First-principles data

compound	symmetry	case	method	result	experiment
Mn2Fe3Ni3	R3m	-	r2SCAN	ρ_calc 7.84 g/cc; formation energy ΔEcp relative to the most competing phases 85 meV atom⁻¹; cohesive energy (E_coh) 4.39 eV per atom; electronic DOS g(EF) 0.95 per eV per atom	-
SnGeO3	R-3	-	r2SCAN+rVV10	ρ_calc 5.44 g/cc; formation energy ΔEcp relative to the most competing phases 22 meV atom⁻¹; cohesive energy (E_coh) 4.94 eV per atom	-
Li4Ag3Sb2	P3m1	-	r2SCAN	ρ_calc 6.08 g/cc; cohesive energy (E_coh) 2.65 eV per atom; electronic DOS g(EF) 0.095 per eV per atom	-
KBa7Fe2Ti3Nb3O24	P3m1	-	r2SCAN+U	ρ_calc 5.92 g/cc; formation energy ΔEcp relative to the most competing phases 11 meV atom⁻¹	-
Sm6Bi2O7	P-4m2	-	r2SCAN+rVV10	ρ_calc 8.04 g/cc; formation energy ΔEcp relative to the most competing phases 63 meV atom⁻¹; electronic DOS g(EF) 0.08 per eV per atom	-
Cs2OTe2	Cc	-	r2SCAN+rVV10	ρ_calc 4.37 g/cc; formation energy ΔEcp relative to the most competing phases 178 meV atom⁻¹; cohesive energy (E_coh) 2.97 eV per atom	-
BiS2	C2/m	-	r2SCAN+rVV10	ρ_calc 6.16 g/cc; formation energy ΔEcp relative to the most competing phases 48 meV atom⁻¹; cohesive energy (E_coh) 3.21 eV per atom	-
MoB4	R-3m	-	r2SCAN+rVV10	ρ_calc 5.62 g/cc; formation energy ΔEcp relative to the most competing phases 47 meV atom⁻¹; cohesive energy (E_coh) 6.47 eV per atom; electronic DOS g(EF) 0.16 per eV per atom	MoB4 (P63/mmc): density = 6.176 g/cm³
Rb12Th6Se19	P1	spin polarization neglected	r2SCAN+rVV10	ρ_calc 5.12 g/cc; cohesive energy (E_coh) 4.45 eV per atom	-
Sm3Ni6Sb5	P6_3/m	-	r2SCAN+rVV10	ρ_calc 8.54 g/cc; formation energy ΔEcp relative to the most competing phases 52 meV atom⁻¹; electronic DOS g(EF) 0.56 per eV per atom	-
La2Y	Cmcm	-	PBEsol	ρ_calc 6.16 g/cc; formation energy ΔEcp relative to the most competing phases -2 meV atom⁻¹; electronic DOS g(EF) 1.34 per eV per atom	-
La3Rh9SiB5	P-62m	-	LDA	ρ_calc 9.65 g/cc; formation energy ΔEcp relative to the most competing phases 37 meV atom⁻¹; electronic DOS g(EF) 0.40 per eV per atom	-